Computed values

Within ωB97M-V//ωB97X-D3(BJ), the gas-phase dissociative electron attachment e⁻ + Mo(C4H6) → Mo⁻ + 1,3-C4H6 (ligand: butadiene) (remark: not checked against measurements; a ground state's spin is unsure) is found to have a thermochemical threshold energy at 0 K of 0.54 eV.
the gas-phase electron-impact dissociative ionization e + Ta(NH<sub>2</sub>)<sub>3</sub> → Ta(NH<sub>2</sub>)<sub>2</sub>⁺ + NH<sub>2</sub> + 2e was studied in PBE0-D3(BJ)//ωB97X-D3(BJ) (remark: not checked against measurements; a ground state's spin is unsure), where its thermochemical threshold energy at 0 K equals 10.45 eV.
Within r²SCAN-D4//ωB97X-D3(BJ), the gas-phase dissociative electron attachment e⁻ + HfCpMe → HfMe⁻ + Cp (remark: not checked against measurements) is found to have a thermochemical threshold energy at 0 K of 4.07 eV.
Within r²SCAN-D4//ωB97X-D3(BJ), the gas-phase dissociative ionization e⁻ + In(tBu)3 → In(tBu)2 + tBu⁺ + 2 e⁻ (remark: not checked against measurements) is found to have a thermochemical threshold energy at 0 K of 8.46 eV.
the electron-impact fragmentation of FeCl(CO) gas into the anion FeCl⁻ and the cation CO⁺ was studied in r²SCAN-D4//ωB97X-D3(BJ) (remark: not checked against measurements), where its thermochemical threshold energy at 0 K equals 14.30 eV.
Within r²SCAN-D4//ωB97X-D3(BJ), the gas-phase dissociative electron attachment e⁻ + SiH2(NHtBu) → SiH(NHtBu) + H⁻ (remark: not checked against measurements) is found to have a thermochemical threshold energy at 0 K of 1.67 eV.
the reaction SiF(OH)<sub>3</sub>(g) + e⁻ → SiF(OH)<sub>2</sub>(g) + OH⁻(g) was studied in CCSD(T)//ωB97X-D3(BJ) (remark: not checked against measurements), where its thermochemical threshold energy at 0 K equals 4.16 eV.
the electron-attachment-induced fragmentation of vapor-phase IrF<sub>2</sub>Cl<sub>2</sub> into IrF<sub>2</sub>Cl⁻ and neutral Cl was studied in r²SCAN-D4//ωB97X-D3(BJ) (remark: not checked against measurements; a ground state's spin is unsure), where its thermochemical threshold energy at 0 K equals 0.20 eV.